Calculated properties

## the reaction CH3OH* → CH3O* + H* on Ru(0001) precovered with 9.8 CO per nm², 1.02 nm² cell
optB88-vdW//rev-vdW-DF2 results
remark: the same calculation in rev-vdW-DF2 missed its lab check on clean surfaces' barriers; the barrier may be too high, as the path starts above the reactants' lowest state; any barrier to entering the layer is left out
energy of the transition state relative to the gas-phase reactant: 0.02 eV

## H2O(ads) → OH(ads) + H(ads) on Mo(321) at a CO precoverage of 9.0 nm⁻², in-plane cell area 1.11 nm²
r²SCAN+rVV10//rev-vdW-DF2 results
remark: the same calculation in rev-vdW-DF2 missed its lab check on clean surfaces' barriers; the layer has a lower arrangement that the search missed; the layer rearranges into a higher form than its reference, and a lower one may exist; the search may have missed a lower arrangement of the layer; any barrier to entering the layer is left out
energy of the transition state relative to the gas-phase reactant: -0.10 eV

## reaction Rh(C2H4)2(acac)* → Rh(C2H4)(acac)* + C2H4* on Rh(111) precovered with 23.5 B per nm², 1.57 nm² cell, acac: acetylacetonate
rev-vdW-DF2 results
remark: this method missed its lab check on clean surfaces' barriers; the layer has a lower arrangement that the search missed; the surface itself rearranges; the search may have missed a lower arrangement of the layer
energy of the transition state relative to the gas-phase reactant: -1.74 eV

## the reaction Ir(EtCp)(chd)* → Ir(cyclo[C(CHCH3)CHCHCHCH])(chd)* + H* on Ir(111) precovered with 5.6 CO per nm², 1.61 nm² cell, chd: 1,3-cyclohexadiene
rev-vdW-DF2 results
remark: this method missed its lab check on clean surfaces' barriers; any barrier to entering the layer is left out
energy of the transition state relative to the gas-phase reactant: -0.42 eV

## surface step SiH3CH3* → CH3* + SiH3* on Si-terminated C54-TiSi2(111) with a preadsorbed CH3CH(CH3)O coverage of 4.4 nm⁻², in-plane cell area 1.36 nm²
optB88-vdW//rev-vdW-DF2 results
remark: the same calculation in rev-vdW-DF2 missed its lab check on clean surfaces' barriers; the layer has a lower arrangement that the search missed; the surface itself rearranges; counts from the reactant's rearranged layer; the top may be too high, as its layer is in a higher form than the reactant's; the search may have missed a lower arrangement of the layer
energy of the transition state relative to the gas-phase reactant: 1.75 eV

## reaction Ni(tmeda)Cl2* → Ni(tmeda)Cl* + Cl* on Ni/Si-terminated NiSi(111) precovered with 5.2 Cl per nm², 1.54 nm² cell, tmeda: tetramethylethylenediamine
r²SCAN+rVV10//rev-vdW-DF2 results
remark: the same calculation in rev-vdW-DF2 missed its lab check on clean surfaces' barriers; the layer rearranges into a higher form than its reference, and a lower one may exist; the search may have missed a lower arrangement of the layer; any barrier to entering the layer is left out; may be bound too weakly, as this method favours another spin; the top lies below the separated reactants or products
energy of the transition state relative to the gas-phase reactant: -1.00 eV

## reaction SiH3N(CH3)2* → SiH2N(CH3)2* + H* on Si-terminated IrSi(011) (axes b < a < c) precovered with 3.8 N(CH3)2 per nm², in-plane cell area 1.57 nm²
RPBE//rev-vdW-DF2 results
remark: the layer rearranges into a higher form than its reference, and a lower one may exist; any barrier to entering the layer is left out
energy of the transition state relative to the gas-phase reactant: 2.01 eV